Simulation summary

initially bare AlN(10-10), after adsorbing 9.7 HF per nm², removal of one surface atom as AlF3(g), 0.93 nm² cell / rev-vdW-DF2//r2SCAN+rVV10 (remark: not checked against measurements; a rebuilt layer, which a real surface needn't reach; an upper bound) / removal energy (at the easiest site found, with any ligands taken from the surface) 2.32 eV
clean amorphous InGaZnO₄ with adsorbed HCOOH, coverage 0.86 × 10¹⁴ cm⁻², molecular state / r2SCAN+rVV10 (remark: one small patch, and a learned potential made the glass; at best metastable, as a reacted form is lower in r2SCAN+rVV10) / shortest bond from adsorbate O to surface Zn 2.01 Å / shortest hydrogen bond (O-H···O, from the adsorbate's H to the acceptor) 1.61 Å / largest change in C-O bond length on adsorption -0.059 Å / largest change in O-H bond length on adsorption 0.059 Å / largest change in C-H bond length on adsorption -0.004 Å
gas-phase reaction Si(CF3)4 → Si(CF3)3 + CF3 / a collision-limit estimate on ωB97M-V//PBE0-D3(BJ) (remark: not checked against measurements) / log10 of an upper bound on the high-pressure rate constant in s⁻¹ (200 °C) -18.6 / log10 of an upper bound on the high-pressure rate constant in s⁻¹ (300 °C) -11.8 / log10 of an upper bound on the high-pressure rate constant in s⁻¹ (400 °C) -7.0
WSSe/MoSe₂ heterobilayer with AbA BcB stacking (top layer S-W-Se from the bottom up), stacking listed bottom to top, anions in uppercase, layers strained to a common in-plane lattice constant / HSE06-D3(BJ) on r2SCAN+rVV10 geometries (remark: not checked against measurements) / electrostatic potential step (vacuum above minus below) 657.7 mV
reaction Ir(cod)(Cp)* → Ir(Cp)* + cod* on Ir(211), cod: 1,5-cyclooctadiene / harmonic transition-state theory on rev-vdW-DF2 (remark: this method missed its lab check on barriers; a lower path, on which other bonds change too, may exist; only an estimate, as no saddle converged) / log10 of the forward rate constant in s⁻¹ (200 °C) -26.4 / log10 of the forward rate constant in s⁻¹ (300 °C) -19.1 / log10 of the forward rate constant in s⁻¹ (400 °C) -14.0 / log10 of the backward rate constant in s⁻¹ (300 °C, per site at unit coverages) -50.0 / log10 of the reaction probability per collision from the gas (300 °C) -18.6
Σ7 (321)[-111] symmetric tilt grain boundary in rock-salt MgO / r²SCAN (remark: from thin grains and few k-points, so it can be tenths of an eV off; the two grains' band edges are offset, which narrows the gap) / highest occupied level relative to the bulk valence band maximum 0.59 eV / lowest empty level relative to the bulk conduction band minimum -1.30 eV
zincblende GeSi, lanthanum-on-germanium substitution / DD-RSH-CAM (remark: not converged with the cell's size; a charge may not be stable; this method missed its lab check on levels) / zero phonon line (electron capture at charge 0) 0.61 eV / relaxation energy (electron capture at charge 0) 0.19 eV / mean phonon energy (electron capture at charge 0) 23 meV / lower bound on the Huang Rhys factor (electron capture at charge 0) 8.3 / classical barrier to nonradiative capture (electron capture at charge 0) 0.23 eV / emission peak if radiative (electron capture at charge 0) 0.42 eV
gas-phase CuCl + CH₄ → CuH(CH₃)Cl oxidative addition transition state, triplet pathway / ωB97X-D3(BJ) / magnitude of the imaginary frequency 1355 cm-1 / total Hirshfeld charge on the first reactant's atoms 0.07 e / net spin population on the first reactant's atoms 1.18
bare hexagonal La2O3(0001), Cl atom (bonded to 3 La of the surface) of the adsorbed product of the step MoO2Cl2 → MoO2Cl* + Cl*, coverage 0.83 per nm² / HSE06 ΔSCF on r2SCAN+rVV10 geometries (remark: not checked against measurements; the product may have lower forms; a little less sure, as it converged slowly) / core-level Cl 2p3/2 binding-energy shift (relative to Cl bonded to Mo in gaseous MoO2Cl2) -3.38 eV
Ru/Si-terminated CsCl-type RuSi(110) with one Ru atom replaced by O at a depth of 4.2 Å, off-site relaxation of O / BEEF-vdW on rescaled rev-vdW-DF2 geometries (remark: the same calculation in rev-vdW-DF2 missed its lab check on pure metals) / substitution energy (O taken from gaseous H2O minus H2, Ru returned to solid Ru) 3.89 eV
methylated a-SiO₂ (SiOCH model) with 2.8 Si-CH₃ and 1.4 OH per nm², reaction [C4H9O3P]H* + Hf(NMe2)4 → [C4H9O3P]Hf(NMe2)3* + HNMe2 (Hf(NMe2)4 = tetrakis(dimethylamido)hafnium) at a full inhibitor layer of butylphosphonic acid (bound by BuPO3H2 + OH* → PC4H10O3* + H2O; 0.7 per nm²), surface cell area 1.45 nm², p = 10 Pa / transition-state theory on optB88-vdW//r2SCAN+rVV10 (remark: not checked against measurements; from a constrained structure, not a true saddle; one patch of a glass that a learned potential made; the slab may have a lower form; with estimated vibrations) / log10 of the rate constant of the reaction from the adsorbed state in s⁻¹ (250 °C) 12.0 / log10 of the reverse rate constant in s⁻¹ (250 °C) -2.1 / log10 of the reaction probability per collision (250 °C) 0.0
the second intermediate in the aqueous cleavage of the Ge-Si bond of Ge(OH)2F-SiH3 (a cluster model of SiGe) by water, 3 further explicit waters, in pure water, associative path; at this point: with the bond broken and a new group on the center / ωB97M-V/SMD//B3LYP-D4 / intrinsic atomic orbital charge on the central Ge 1.84 e / intrinsic atomic orbital charge on the leaving Si -0.21 e
decomposition of adsorbed Si₃H₈ to adsorbed SiH₃SiH₂SiH₂ and adsorbed H on silicon-terminated TiSi(210) (indexed with b < c < a) / r2SCAN+rVV10//rev-vdW-DF2 (remark: the same calculation in rev-vdW-DF2 missed its lab check; an adsorbate has partly split; it probably has a faster way to split) / activation barrier from the adsorbed reactant 0.17 eV
AlMe2Cl adsorbed on bare monoclinic ZrO2(-111), coverage 0.75 × 10¹⁴ cm⁻², molecular state / RPBE-D3//r2SCAN+rVV10 (remark: not checked against measurements; counts from the monomer, though the vapour can be largely dimers) / adsorption energy (negative if bound) -2.28 eV
a free-standing (100) film of 6 cation layers cut from β (C2/m) Ga2O3, indexed on a 12.2 × 3.0 × 5.8 Å cell, 2×1 cell, bare / r2SCAN+rVV10 (remark: not checked against measurements) / spacing between cation layers 1 and 2 (counted from the surface, mean of both faces) 2.967 Å / spacing between cation layers 2 and 3 (counted from the surface, mean of both faces) 2.942 Å / spacing between cation layers 3 and 4 (counted from the surface, mean of both faces) 2.969 Å
HCl(a) + O(a) → OH(a) + Cl(a) on Ru(0001) / RPBE//rev-vdW-DF2 (remark: a lower minimum lies just before the saddle; the top lies below the separated reactants or products) / activation barrier from the separately adsorbed reactants -0.04 eV